DFT results

Within HSE, ScCoAlGa (space group Cmc21) is found to have a formation enthalpy of -0.44 eV atom⁻¹.

Within rev-vdW-DF2, AlCl₇Se (space group P1, no. 1) is found to have a formation enthalpy of -1.04 eV atom⁻¹.

Ag₅Tl₃ (space group C2/m, no. 12) was studied in HSE (remark: doubtful: the cells may differ in a second way, such as a distortion that only some of them made, so their differences needn't come from the stated change), where its formation enthalpy equals 0.09 eV atom⁻¹.

Within GGA-PBEsol, O₈Ti₂VW (space group P2/m, no. 10) is found to have a formation enthalpy of -2.68 eV atom⁻¹.

Pb₄Si₃Sn₅ (space group P3m1, no. 156) was studied in PET-OMat-S (machine-learned potential), where its formation enthalpy equals 0.26 eV atom⁻¹.

Within MS1, Nb3Co2PtSi3 (space group P3m1) (remark: doubtful: it includes the strain energy of another functional's geometry) is found to have a formation enthalpy of -0.34 eV atom⁻¹.

B₈MnRe (space group P2/m, no. 10) was studied in SCAN+rVV10, where its formation enthalpy equals -0.13 eV atom⁻¹.

Within GGA-PBEsol, Mg₃PbSe₂Te₂ (space group Fmm2, no. 42) is found to have a formation enthalpy of -0.79 eV atom⁻¹.